Calculated properties

Q: What does DFT-r2SCAN give for V_O–F complex near the a-HfO2/a-Al2O3 interface (0.1 angstroms inside the Al2O3 (amorphous) from interface 1) (remark: one site in one model; the defect moves or rebonds away from this site; a lower structure may be missing; includes a wider rearrangement of the stack; not checked against measurements)?
A: The E_bind (> 0 if bound) relative to interstitial F 5.2 Å into amorphous HfO2, EF at VBM (a-HfO2) is -0.09 eV and the F dissociation energy to interstitial F 5.2 Å into a-HfO2, EF at mid-gap of a-HfO2 is -0.09 eV.